polar orthorhombic (Pca21) ZrO$_{2}$ with La on 6.25% of the cation sites and compensating vacancies on 1.56% of the O sites, -3% biaxially strained (111) film, disorder represented by a single Zr$_{30}$La$_{2}$O$_{63}$ SQS, concerted polarization flip via Pbcm as the oxygens pass between cations from one side of their plane to the other
functional: DFT (r2SCAN)
remark: the same calculation in r2SCAN+rVV10 missed its lab check; real films switch at far lower fields
intrinsic E$_{c}$ from the steepest slope of the path (forward): 12.3 MV/cm
backward intrinsic coercive field (maximum-slope estimate from the switching path): 12.8 MV/cm

GaP, zirconium replacing gallium, charge -1, spin 1, about Td symmetry, nucleus: Ga with 4 P at 2.33 to 2.37 Å, 3.91 Å from the atom with the most spin, mean of 12 alike
functional: hybrid DFT (HSE06)
Voronoi spin population of the atom: 0.023 electrons
integrated s spin density inside the atomic PAW sphere: 0.014 electrons
p-orbital spin population in the atom's PAW sphere: 0.009 electrons